When C20H14S2 [P21/c] (at 3 GPa) is calculated with HSE06+D3, the lattice constant a is 13.26 Å, the lattice constant b is 6.902 Å, the lattice constant c is 6.877 Å, the density is 1.696 g/cm³, the mean distance to the nearest neighbour is 1.199 Å and the shortest distance from C to its first shell of neighbours is 1.079 Å. When C₄H₈N₂O₂Se [No. 2] is calculated with HSE06+D3, the lattice constant a is 5.896 Å, the lattice constant b is 7.130 Å, the lattice constant c is 8.670 Å, the density is 1.928 g/cm³, the mean distance to the nearest neighbour is 1.168 Å and the shortest distance from C to its first shell of neighbours is 1.072 Å. We ran r2SCAN+D3(BJ) on HfNbPtS6 [P3m1] (-1% uniaxial strain along [11-20]) and found that its lattice constant a is 3.511 Å, its lattice constant c is 17.01 Å, its density is 6.064 g/cm³, its mean distance to the nearest neighbour is 2.459 Å, its shortest distance from Hf to its first shell of neighbours is 2.505 Å and its longest distance from Hf to its first shell of neighbours is 2.514 Å. We ran r2SCAN+rVV10 on Cr₂OSBr₂ [No. 59] (pressure: 1 GPa) and found that its lattice constant a is 3.369 Å, its lattice constant b is 4.435 Å, its lattice constant c is 15.70 Å, its density is 4.415 g/cm³, its mean distance to the nearest neighbour is 2.276 Å and its shortest distance from Cr to its first shell of neighbours is 2.092 Å. We ran HSE06 on calcium hafnium lead oxide (CaHfPb₂O₆) [No. 216] and found that its lattice constant a is 8.281 Å, its density is 8.526 g/cm³ and its mean distance to the nearest neighbour is 2.221 Å. We ran r2SCAN on Y3TiN [Pm-3m] and found that its lattice constant a is 4.820 Å, its density is 4.871 g/cm³ and its mean distance to the nearest neighbour is 2.610 Å. When intermetallic NbWMn₄ [No. 164] is calculated with r2SCAN, the lattice constant a is 4.728 Å, the lattice constant c is 7.758 Å, the density is 10.98 g/cm³ and the mean distance to the nearest neighbour is 2.457 Å. When HfSiO₄ [No. 141] (+1% uniaxial strain parallel to [001]) is calculated with HSE06, the lattice constant a is 6.540 Å, the lattice constant c is 6.006 Å, the density is 6.996 g/cm³, the mean distance to the nearest neighbour is 1.704 Å, the longest distance from Hf to its first shell of neighbours is 2.266 Å and the mean transverse strain is -0.299 %. Experimentally, unstrained HfSiO4 (hafnon, zircon type, I41/amd) has a density of 7 g/cm³. Experimentally, unstrained HfSiO4 (zircon, I41/amd) has a = 6.572, c = 5.963 Å. We ran HSE06 on Ba2MgF6 [I4/mmm] and found that its lattice constant a is 4.042 Å, its lattice constant c is 16.54 Å, its density is 5.076 g/cm³, its mean distance to the nearest neighbour is 2.245 Å, its shortest distance from Ba to its first shell of neighbours is 2.594 Å and its longest distance from Ba to its first shell of neighbours is 3.221 Å. We ran r2SCAN on Sc₂ZrNiCu₂Al₃ [No. 38] ((100)-plane biaxial strain: +0.75%) and found that its lattice constant a is 3.510 Å, its lattice constant b is 12.07 Å, its lattice constant c is 6.911 Å, its density is 5.079 g/cm³, its mean distance to the nearest neighbour is 2.591 Å and its shortest distance from Sc to its first shell of neighbours is 2.734 Å. We ran r2SCAN on ScZrP2 [R-3m] (+2.4% uniaxial strain along [0001]) and found that its lattice constant a is 3.716 Å, its lattice constant c is 18.86 Å, its density is 4.376 g/cm³, its mean distance to the nearest neighbour is 2.659 Å, its shortest distance from P to its first shell of neighbours is 2.658 Å and its longest distance from P to its first shell of neighbours is 2.661 Å. When BaPdRhGe2 [F222] (at 1 GPa) is calculated with r2SCAN, the lattice constant a is 6.268 Å, the lattice constant b is 11.79 Å, the lattice constant c is 17.56 Å, the density is 7.554 g/cm³, the mean distance to the nearest neighbour is 2.637 Å and the shortest distance from Pd to its first shell of neighbours is 2.473 Å. When Nb2Sn3S10 [C2/m] is calculated with r2SCAN+D3(BJ), the lattice constant a is 32.48 Å, the lattice constant b is 3.573 Å, the lattice constant c is 5.802 Å, the density is 4.254 g/cm³, the mean distance to the nearest neighbour is 2.468 Å and the β of the conventional cell is 90.27 °. We ran r2SCAN on ytterbium indium carbide (Yb₃InC) [No. 221] (remark: doubtful: two programs disagree under PBEsol) and found that its lattice constant a is 4.977 Å, its mean distance to the nearest neighbour is 2.695 Å, its shortest distance from Yb to its first shell of neighbours is 2.488 Å and its longest distance from Yb to its first shell of neighbours is 2.488 Å. We ran r2SCAN on tungsten titanium iridium oxide (WTiIr₂O₈) [No. 35] ((100)-plane biaxial strain: -1%) and found that its lattice constant a is 6.663 Å, its lattice constant b is 6.653 Å, its lattice constant c is 5.856 Å, its density is 9.518 g/cm³, its mean distance to the nearest neighbour is 1.922 Å and its shortest distance from O to its first shell of neighbours is 1.866 Å. When yttrium scandium aluminum nitride (YSc₂Al₂N₅) [No. 160] is calculated with r2SCAN, the lattice constant a is 3.126 Å, the lattice constant c is 38.26 Å, the density is 4.660 g/cm³, the mean distance to the nearest neighbour is 2.188 Å, the shortest distance from Al to its first shell of neighbours is 2.116 Å and the longest distance from Al to its first shell of neighbours is 2.144 Å.